First-principles data

We ran r²SCAN on IrMoNb$_{6}$ (space group No. 38) and found that its interband ε$_{2}$ at 0.5 eV is 112, its interband ε$_{2}$ at 0.75 eV is 84, its interband ε$_{2}$ at 1 eV is 70, its interband ε$_{2}$ at 1.25 eV is 49, its interband ε$_{2}$ at 1.5 eV is 39 and its interband ε$_{2}$ at 2 eV is 29.